formula, symmetry, method, result
ZrKSe₂F, "P2₁/m, #11", r²SCAN+rVV10 shifted to the HSE06 gap, "calculated absorption onset energy minus bandgap 0.25 eV; E_onset (direct absorption, α = 10/μm) 2.27 eV; direct absorption coefficient at 589 nm 0.082 per μm; ideal solar cell efficiency η (thickness L = 0.5 μm, direct absorption) 16.9 %"
CaSc3Rh4, R-3m, r2SCAN meta-GGA, main component Vzz of the EFG tensor at Ca 0.18 ×10²¹ V/m²; asymmetry parameter of the electric field gradient at Ca 0.00; Ca quadrupolar coupling constant CQ (absolute value) 0.174 MHz; max. NQR freq. (Ca) 0.037 MHz